Simulation summary

crystal	symmetry	system	theory	result
Sr3Ga8Sn(SeO3)16	P1	-	HSE06	theoretical electronic band gap 5.1 eV
Ca3Al2N4	P212121	neutral N vacancy	r2SCAN	vacancy-induced Δμ$_{tot}$ 1 μB
hexagonal Sc$_{10}$In$_{3}$Sb$_{3}$	P$\bar{6}$2m	neutral Sc vacancy, at the Sc-rich extreme	r2SCAN	E$_{f}$ 1.9 eV
CuAu-I Ga$_{0.5}$Al$_{0.5}$As	-	-	the study of doping limits (r2SCAN+rVV10, against HSE06's band edges)	p-type doping limit above the VBM -0.50 eV; n-type doping limit (E$_{CBM}$ − E$_{F}$) -0.23 eV